## At2Sn, Al incorporated on the Sn sublattice in a sheet, 1 of 12 replaced
SOGGA results
ionisation energy: 4.3 eV

## In2LaYZn2 (space group P-3m1, no. 164), (11-20) surface, 7.0 Å thick layer
r²SCAN results
work function Φ: 3.8 eV

## α-Sn (space group Fd-3m), Ti substituting for Sn, 1 in 32
HSE06 results
density of states N(E) averaged over approximately EF ± 0.4 eV: 0.042 states/eV per atom

## In2MgZr9 (space group P4/mmm, no. 123), Al incorporated on the Mg sublattice, 1 of 4 replaced
PBEsol results
density of states N(E) averaged over approximately EF ± 0.4 eV: 0.914 states/eV per atom

## rock-salt ScSe, (1 1 0) surface, 3.8 Å thick layer
r²SCAN+D3(BJ) results
calculated Eg: 0.0 eV

## TiVNi2Si3Ge (space group C2/m)
r²SCAN results
remark: doubtful: the cell and its end members may not have kept one structure
mixing energy relative to TiVNi2Si4 and TiVNi2Ge4 in the I4/mmm structure: 16.88 meV per atom

## Al3Hf3NiPt2 (space group P-62m, no. 189), (10-10) surface, 6.1 Å thick layer
PBEsol results
work function Φ: 4.1 eV

## Ga2GeSe (space group I-42d, no. 122)
r²SCAN results
electron effective mass m*: 0.05 m_0